Calculated properties

When HfO$_{8}$SiZr$_{2}$ [I$\bar{4}$, tetragonal] (P = 5 GPa) is calculated with WC, the harmonic average of the effective mass of holes over crystal directions is 2.078 m₀. We ran DFT-PBE on Ga3Al5N8 [Cm] (-0.5% biaxial strain in the (001) plane) and found that its harmonic average of the effective mass of holes over crystal directions is 0.642 m₀. We ran PBE+D3(BJ) on S$_{3}$SeSn$_{2}$ [P3m1, trigonal] and found that its harmonic average of the effective mass of holes over crystal directions is 0.558 m₀. When InAlO3 [R32] is calculated with RPBE (remark: doubtful), the harmonic average of the effective mass of holes over crystal directions is 1.867 m₀. When La5YO9 [R3] (+1.2% biaxial strain in the (0001) plane) is calculated with DFT-PBEsol (remark: doubtful), the harmonic average of the effective mass of holes over crystal directions is 2.198 m₀. We ran DFT-PBEsol on AlB$_{2}$N$_{4}$Sc [P3m1, trigonal] and found that its harmonic average of the effective mass of holes over crystal directions is 0.829 m₀. We ran DFT (r2SCAN) on wurtz-stannite CdLi$_{2}$S$_{4}$Sn (+3% (010) biaxial strain) and found that its harmonic average of the effective mass of holes over crystal directions is 0.702 m₀, its strain energy is 8.992 meV per atom and its average in-plane stress (tensile positive) is 2.185 GPa. We ran BLYP+U on HfO$_{6}$Sr$_{2}$Ti [Amm2, orthorhombic] (+3% (001) biaxial strain) (remark: doubtful) and found that its harmonic average of the effective mass of holes over crystal directions is 1.576 m₀. When Ga$_{6}$NP$_{5}$ [C222, orthorhombic] is calculated with DFT-PBE, the harmonic average of the effective mass of holes over crystal directions is 0.195 m₀. We ran DFT-PBEsol on HgMg$_{2}$SeTe$_{2}$ [P3m1, trigonal] and found that its harmonic average of the effective mass of holes over crystal directions is 0.170 m₀. When HgI$_{6}$Pb$_{2}$ [P3m1, trigonal] is calculated with PBE+D3(BJ), the harmonic average of the effective mass of holes over crystal directions is 1.000 m₀. When ZrNCl (zirconium chloronitride) [R$\bar{3}$m, rhombohedral] (-3% (0001) biaxial strain) is calculated with rev-vdW-DF2, the harmonic average of the effective mass of holes over crystal directions is 0.793 m₀, the strain energy is 25.51 meV per atom and the average in-plane stress (tensile positive) is -8.096 GPa. When unstrained Se (trigonal, P3121) is measured, the hole mass is 1.4 m_e (density-of-states). We ran DFT (LDA) on trigonal elemental selenium [P3$_{1}$21, trigonal] (ε_[11$\bar{2}$0] = +2%, uniaxial) (remark: doubtful) and found that its harmonic average of the effective mass of holes over crystal directions is 0.371 m₀. We ran PBE+D3(BJ) on demicheleite-(Cl) (bismuth thiochloride) and found that its harmonic average of the effective mass of holes over crystal directions is 0.694 m₀. When O$_{6}$SbTlZr$_{2}$ [Amm2, orthorhombic] is calculated with DFT-PBEsol (remark: doubtful), the harmonic average of the effective mass of holes over crystal directions is 0.792 m₀. We ran DFT-PBEsol on a sheet of MoTe$_{4}$W and found that its harmonic average of the effective mass of holes over crystal directions is 0.548 m₀. We ran DFT-PBEsol on Sc$_{2}$O$_{3}$ (scandium(III) oxide) [C2/m, monoclinic] and found that its harmonic average of the effective mass of holes over crystal directions is 2.510 m₀. We ran WC on AlN$_{3}$Sc$_{2}$ [Immm, orthorhombic] and found that its harmonic average of the effective mass of holes over crystal directions is 0.394 m₀. When O$_{6}$PbSr$_{2}$Ti [I4/m, tetragonal] is calculated with DFT (r2SCAN) (remark: doubtful), the harmonic average of the effective mass of holes over crystal directions is 2.226 m₀. When GeLaNO$_{2}$ [I2$_{1}$2$_{1}$2$_{1}$, orthorhombic] is calculated with DFT (r2SCAN), the harmonic average of the effective mass of holes over crystal directions is 1.265 m₀. When Cd$_{6}$HgSeTe$_{6}$ [Cm, monoclinic] is calculated with DFT-PBEsol (remark: doubtful: the gap is so narrow that the bands may be inverted), the harmonic average of the effective mass of holes over crystal directions is 0.062 m₀. When NaBiTi$_{2}$O$_{6}$ (NBT) [P4mm, tetragonal] is calculated with DFT (r2SCAN) (remark: doubtful: it relaxed to a cell whose proportions differ from the given one's by over 8%), the harmonic average of the effective mass of holes over crystal directions is 1.536 m₀. We ran LAK on BaHfO$_{6}$PbSr [F$\bar{4}$3m, cubic] (remark: doubtful) and found that its harmonic average of the effective mass of holes over crystal directions is 1.314 m₀. We ran DFT-PBE on Na3Li3P2 [P3m1] and found that its harmonic average of the effective mass of holes over crystal directions is 0.483 m₀, its elastic stiffness c11 is 40.76 GPa, its elastic stiffness c12 is 41.25 GPa, its elastic stiffness c13 is 8.15 GPa and its elastic stiffness c33 is 75.80 GPa.